* ordered In0.8Al0.2P0.6Sb0.4 [I-4m2, #119], (1 0 0)-oriented surface, 8.6 Å film: BEEF-vdW (remark: doubtful: it includes the strain energy of another functional's geometry) surface energy σ 0.54 J/m²
* ordered Mg0.5Zn0.5Ag [Fm-3m, #225], lead at the magnesium position, 1 in 8: HSE06 density of electronic states g(E) within roughly 0.4 eV on either side of the Fermi level 0.231 states/eV per atom